Calculated properties

HSE06 run on boron nitride [F4̄3m], (Mg_B + Si_B) complex, charge +1, spin 1/2, about Cs symmetry, nucleus: B with 4 N at 1.54 to 1.56 Å, 1.54 Å from the atom with the most spin (remark: in a test radical the isotropic part was over 25% off the all-electron value) finished: isotropic hyperfine parameter a for ¹¹B = -18.9 MHz, ¹¹B anisotropic hyperfine constant b (A∥ = a + 2b) = 1.67 MHz